one-shot HSE06 on r²SCAN+rVV10 orbitals and geometries predicts that a substrate-free HfO2 film with a thickness of 6 cation layers, cut parallel to the (010) plane of the polar Pca21 crystal (polar axis ∥ c, 2 O removed and 2 NH put in instead at each surface of a 26 Å² cell) (remark: not checked against measurements; sensitive to the arrangement of H; the k-mesh can miss a band edge) has an ionization energy averaged over both surfaces of 6.17 eV, a mean of the top- and bottom-surface EAs of 1.64 eV and a calculated bandgap (counting any surface states) of 4.53 eV.